an O vacancy holding one H in amorphous Al-Sn-Zn oxide (Al:Sn:Zn = 1:2:4), mean over sites | r²SCAN (remark: a learned potential made the glass; not checked against measurements) | energy of reaction per H for incorporation of H from H2 gas into the vacancy, q = 0 before and +1 after filling, E_F at CBM (negative = exothermic): -0.52 eV | energy of reaction per H for incorporation of H from H2 gas into the vacancy, q = +2 before and +1 after filling, E_F at CBM (negative = exothermic): -0.43 eV
(110)-oriented silicon in which every top surface atom carries one H atom, etch step (*Si)(*SiH)2Si(OH) + HF(g) → (*SiH)2SiF(OH) + *SiH (HF breaking the Si-Si back bond), 1.25 nm² surface cell | HSE06-D3(BJ)//r2SCAN+rVV10 (remark: r2SCAN+rVV10 missed its lab check on barriers) | activation energy from the adsorbed state: 2.10 eV | ΔE_TS vs. isolated reactants: 1.67 eV | E_a,rev: 2.40 eV
O monovacancy close to the am-SiO2/beta-Ga2O3(010) heterointerface, within a-SiO2, 3.1 Å beyond interface 1, first shell of 2 Si | r²SCAN (remark: one site in one model; a nearby site is lower; a lower state of another sort isn't counted; the same calculation in HSE06 missed its lab check) | Hubbard U of the defect level, U_eff, with q = +1 as the middle charge state: -1.66 eV
amorphous mixed oxide of indium, gallium and zinc in the atomic proportions 1:4:1, O atom (neighbours Ga at 1.77 Å (which has 4 O), Zn at 1.89 Å (3 O), Zn at 1.97 Å (4 O); 2.94 Å from the defect) at an O vacancy (charge +2; the missing O was bonded to 3 Ga; nearest metals Ga at 2.3 Å, Ga at 2.3 Å, Ga at 2.9 Å, Zn at 3.0 Å and Ga at 3.0 Å), broadened by 1 eV, energy scale aligned to the experimental peak of ZnO | r2SCAN with a full core hole (remark: such values missed their lab check; a learned potential made the glass; includes a lasting rearrangement of the glass) | photon energy at which the O K-edge absorption cross section first reaches 0.25 Mb: 532.07 eV | centroid energy of the O K-edge absorption spectrum between 528 and 548 eV: 538.62 eV | O K-edge NEXAFS peak position (1st of 3): 534.7 eV | O K-edge XAS peak position (peak 2 of 3): 537.3 eV | O K-edge absorption peak energy (3rd of 3 peaks): 543.4 eV